First-principles data

compound  space group  system  functional  remark  substitution energy [eV]
monoclinic IrRh2Al3  C2/m  Sn_Al defect (next to 2 Ir and 6 Rh), sublattice concentration 1/12  DFT-PBE  doubtful: it includes the strain energy of another functional's geometry  3.14
Ga6AsSb5  Cm  Si substituting for Ga (site 6 of 6), 1 in 18  TPSS  doubtful: it includes the strain energy of another functional's geometry  1.10
monoclinic Li2SiMoTe6  Cm  Se_Te defect (site 2 of 5), sublattice concentration 1/18  DFT (LDA)  doubtful: it includes the strain energy of another functional's geometry  -0.65
MgCu2-type SrPt2  -  Pd_Pt defect, sublattice concentration 1/16  DFT-PBE  -  0.32
cubic Ge3N4  I-43d  S_N defect, sublattice concentration 1/16  DFT-PBE  doubtful  2.49
chalcopyrite ZnGeAs2  -  Se_As defect, sublattice concentration 1/16  DFT (LDA)  doubtful: it includes the strain energy of another functional's geometry  0.18
trigonal Hf3ZrS8  P-3m1  Ta_Hf defect (site 1 of 2), sublattice concentration 1/9  SevenNet-0 (machine-learned potential)  doubtful: it includes the strain energy of another functional's geometry  1.90
trigonal Ba3SrNb2O9  P-3m1  K_Ba defect (12-fold site), sublattice concentration 1/6  WC  doubtful: it includes the strain energy of another functional's geometry  4.55
monoclinic GaAl4P5  Cm  Si_P defect (site 3 of 5), sublattice concentration 1/15  SevenNet-0+D3(BJ) (machine-learned potential)  -  1.72
trigonal Al4TeSe2S  P3m1  I_Se defect (site 2 of 2), sublattice concentration 1/8  MACE-MPA-0 (machine-learned potential)  doubtful: it includes the strain energy of another functional's geometry  0.83
rhombohedral Zr3O  R-3c  C_O defect, sublattice concentration 1/8  DFT-PBE  -  3.77
trigonal Se  P3121  Bi_Se defect, sublattice concentration 1/27  PBE+D3(BJ)  -  -0.04
orthorhombic ZrTi3Si4  Cmc21  As_Si defect (site 3 of 3), sublattice concentration 1/16  PET-OMat-S (machine-learned potential)  -  0.45
trigonal SiC  P3m1  N_C defect (site 1 of 5), sublattice concentration 1/20  DFT-r2SCAN  -  0.01
orthorhombic Ti2PtPdSi2  Pmn21  Al_Si defect (next to 1 Pd, 3 Pt and 5 Ti), sublattice concentration 1/8  DFT-r2SCAN  doubtful: it includes the strain energy of another functional's geometry  0.67
trigonal Mo4S5Se3  P3m1  Bi_S defect (site 5 of 5), sublattice concentration 1/15  MACE-MPA-0+D3(BJ) (machine-learned potential)  -  2.36
orthorhombic P  Cmce  Se_P defect, sublattice concentration 1/24  PBE+D3(BJ)  -  0.89
Mg2YB6  P2/m  Lu substituting for Y, 1 in 4  DFT-PBEsol  doubtful  -0.43
TiN  -  S_N defect, sublattice concentration 1/16  MACE-MPA-0 (machine-learned potential)  -  2.37
trigonal Hg2SSe  P3m1  Sb_Hg defect (next to 1 S and 3 Se), sublattice concentration 1/16  SevenNet-l3i5 (machine-learned potential)  -  0.60
rhombohedral GaAlP2  R3m  Ni_Al defect, sublattice concentration 1/7  MACE-MPA-0 (machine-learned potential)  -  1.09
rhombohedral Li2CdZnF6  R3  Pb_Li defect (3-fold site), sublattice concentration 1/8  DFT-PBEsol  -  4.55
BiSb3Te6  -  Cl_Te defect (site 2 of 6) in a sheet, sublattice concentration 1/12  DFT-PBE  -  -0.24
CdI2-type TiTe2  -  Sb_Te defect, sublattice concentration 1/18  DFT (LDA)  doubtful: it includes the strain energy of another functional's geometry  1.01
CuMnO2  P-1  Li substituting for Cu, 1 in 8  DFT-PBEsol  -  -2.03
Nb2CSn MAX phase  P63/mmc  B_C defect, sublattice concentration 1/8  DFT-PBEsol  -  0.16
orthorhombic MoReSn2S8  Pmm2  Sb_Sn defect (site 2 of 2), sublattice concentration 1/4  PET-OMat-S (machine-learned potential)  doubtful: it includes the strain energy of another functional's geometry  0.51
orthorhombic NbP  Imm2  Si_P defect (site 1 of 2), -3% biaxial strain in the (100) plane, 1/18 doping  PET-OMAD-S (machine-learned potential)  -  1.47
trigonal TiPtSe2Te2  P-3m1  Al_Pt defect, sublattice concentration 1/4  r2SCAN+D3(BJ)  -  0.11
monoclinic SnSi3O8  P2/m  Sb_Si defect (site 2 of 2), sublattice concentration 1/12  DFT-r2SCAN  -  6.62
trigonal InGaN2  P3m1  Si_N defect (site 3 of 6), sublattice concentration 1/18  PET-OMat-S (machine-learned potential)  -  3.34
monoclinic Nb6As5P  C2  Ge_As defect (site 1 of 3), sublattice concentration 1/15  MACE-MPA-0 (machine-learned potential)  -  0.64